First-principles data

| compound | symmetry | case | method | remark | result |
|---|---|---|---|---|---|
| ordered Ge₀.₅Si₀.₅O₂ | #4 | (100) slab, 13.2 Å slab | PBE | - | mean distance to the nearest neighbour 1.631 Å; distance between the film's outermost nuclei 12.44 Å; shortest distance between two atoms 1.551 Å |
| Sn₂ZnO₃ | - | neutral Sn-on-Zn antisite defect in a sheet, calculated in a cell of 36 atoms | PBE | - | height between the outermost atoms 2.921 Å; mean outward shift of the defect site's first shell of neighbours -0.081 Å; largest shift of a host atom 0.444 Å |
| Y₃AgAu₂Mg₃ | #38 | - | r²SCAN+rVV10 | doubtful: it includes the strain energy of another functional's geometry | energy of mixing from YAgMg and YAuMg in the P-62m structure -0.696 meV/atom |
| ScF3 | R-3c | - | LDA | doubtful | highest zone-centre vibration of the computed cell 667.9 cm⁻¹ |
| MAX-phase Mo₂GaC | - | neutral Mo-on-Ga antisite defect, 32-atom cell, chemical potentials of the pure elements | PBEsol | - | defect formation energy 1.71 eV |
| Al2PAs | R3m | Zn substituting for Al (next to 3 As and 1 P), 1 in 16 | PW91 | doubtful: the moment doesn't fit the electron count, so bands are partly filled on this k-mesh | net spin moment of the cell 0.553 μB; largest spin moment on one atom 0.053 μB |
| HfTaNb₂N₄ | #25 | neutral Nb-on-Hf antisite defect, calculated in a cell of 32 atoms | LDA | - | mean outward shift of the defect site's first shell of neighbours -0.014 Å; largest shift of a host atom 0.017 Å |
| ordered Ga₀.₅Al₀.₅P | #31 | neutral vacancy on the Ga sublattice, calculated in a cell of 32 atoms | HSE06 | doubtful | net spin moment of the cell 3 μB |